Computed values

According to optB88-vdW//r2SCAN+rVV10, the reaction Si(nPr)(OMe)3 → C6H15O3Si* + H* (by C-H scission; Si(nPr)(OMe)3 = trimethoxy(propyl)silane) on bare W(110) (1.13 nm² cell) (remark: r2SCAN+rVV10 missed its lab check on barriers; the adsorbed molecule has a nearly broken bond) has an activation energy from the adsorbed state of 0.56 eV.